Calculated properties

Within WC, ordered TiSi0.5Ge0.5 (Pmma, No. 51) ((010) plane strained biaxially by +2%, remaining dimensions unchanged) is found to have an electronic density of states near the Fermi level (within about 0.2 eV) of 0.556 states/eV per atom.

Within PBE, SrZrZn4Sb4 (P2/m, No. 10) ((001) biaxial strain, ε = +3%) is found to have an electronic density of states near the Fermi level (within about 0.2 eV) of 0.517 states/eV per atom.

ordered Fe2Ga0.5Al0.5B2 (Cmmm, No. 65) (antiferromagnetic order between adjacent (001) planes) was studied in PBE, where its electronic density of states near the Fermi level (within about 0.2 eV) equals 0.564 states/eV per atom, its maximum local spin moment equals 1.409 Bohr magnetons and its ΔE relative to the FM-initialized calculation equals 42.97 meV per Fe atom.

Within LDA, SnGe6Pb (P3m1, No. 156) ((0001) biaxial strain, ε = +0.75%) is found to have an electronic density of states near the Fermi level (within about 0.2 eV) of 0.122 states/eV per atom and a direction-averaged in-plane stress σip (positive for tension) of 0.929 GPa.

Within PBEsol, SnSi2CGe2 (P3m1, No. 156) (remark: doubtful: the cell's symmetry or starting geometry may have kept it from a lower structure) is found to have an electronic density of states near the Fermi level (within about 0.2 eV) of 0.277 states/eV per atom.

B3AlP2Sb2 (Amm2) was studied in LAK, where its electronic density of states near the Fermi level (within about 0.2 eV) equals 0.142 states/eV per atom.

Pb3SiC2 (P3m1, No. 156) (at 3 GPa) was studied in PBE, where its electronic density of states near the Fermi level (within about 0.2 eV) equals 0.343 states/eV per atom.

Within PBE, NiCoSi4 (P4/mmm) is found to have an electronic density of states near the Fermi level (within about 0.2 eV) of 0.195 states/eV per atom.